First-principles data

the reaction Ta(CH3)(NH2)Cl2* → Ta(CH3)Cl2* + NH2* on N-terminated ε-TaN(10-11); RPBE//rev-vdW-DF2 (remark: this method puts whole depositions too far uphill); ΔE of reaction with adsorbates at infinite separation -0.73 eV
near-interface O vacancy at SiO2 on fully relaxed Si0.25Ge0.75(001), 1.4 Å into the amorphous SiO2 from interface 1, total charge 0, reaction: Si-Si + H2 → Si-H + H-Si; HSE06 hybrid DFT (remark: one path at one site in one model; the reactants have a lower arrangement; the products have a lower arrangement; not checked against measurements); reaction energy, ΔE 0.78 eV
HfO2 [Pca21], interstitial Al, in the growth that favours it most, with chemical potentials relative to the elements of -0.37 eV for Al; r2SCAN with HSE06 band edges (remark: a lower state may be missing; not checked against measurements); formation energy in the -2 charge state with the Fermi level at the valence band maximum 16.38 eV; formation energy in the -3 charge state with the Fermi level at the valence band maximum 21.81 eV
atomic Ru on a single HfSe2 sheet (1T polytype, isolated adatom); transition-state theory on HSE06//r2SCAN+rVV10 (remark: the same calculation in r2SCAN+rVV10 missed its lab check on barriers; assumes that the spin changes freely along the path; the prefactor is assumed, and may be tenfold off); hop frequency per pathway in the easiest direction at 25 °C 7.2e-06 s⁻¹; hop frequency per pathway in the easiest direction at 100 °C 0.036 s⁻¹; hop frequency per pathway in the easiest direction at 250 °C 660 s⁻¹; hop frequency per pathway in the easiest direction at 400 °C 160000 s⁻¹
In-Ga-Zn oxide (amorphous, 3:2:1 metal atomic ratio), In atom (bonded to 6 O; 2.60 Å from the defect) at interstitial H (charge +1; as a hydroxyl; nearest metals In at 2.4 Å, In at 2.6 Å, Ga at 3.0 Å, In at 3.1 Å and In at 3.3 Å); HSE06 on r2SCAN geometries (remark: such values missed their lab check, which had only other elements; a learned potential made the glass); C_Q(¹¹⁵In) -180 MHz
monoclinic Ga2O3, nitrogen–gallium complex (N_O–Ga_i), lowest-energy configuration for each charge state; HSE06 hybrid DFT (remark: its two charges lie on unlike sites or axes; not checked against measurements); (+2/0) charge transition level above the VBM at -1.5% hydrostatic volume change 4.189 eV; CTL (+2/0) referenced to the valence band edge, -2% in-plane biaxial strain on (001) 4.195 eV; defect level E(+2/0) − E_v, uniaxially stressed along [100] to -1% strain 4.128 eV
interfacial P at coincident Mo(110)/Ti(0001), 1 solute per 1.05 nm², 15:14 surface unit cell match, twist angle 0.4°, Ti strain 1.4% and -0.6%; RPBE (remark: the same calculation in r2SCAN missed its lab check; an idealized interface, with no sites tried inside the Ti; the partner has distorted; the host has moments that may be an artifact); Rice-Wang strengthening energy per solute atom (positive = strengthening, negative = embrittling), solute remaining on the Mo surface 0.08 eV
Si0.5Ge0.5(001)/SiO2 interface with Si0.5Ge0.5 pseudomorphically strained to Si, Si dangling bond (backed by two Si and one Ge, a centre of the Pb family) near the interface, 0.9 Å into the Si0.5Ge0.5 from interface 1, total charge 0, reaction: Si-H + HF → Si-F + H2; r2SCAN meta-GGA (remark: one path at one site in one model; the products have a lower arrangement; not checked against measurements); reverse barrier 1.98 eV; reaction energy, ΔE -0.46 eV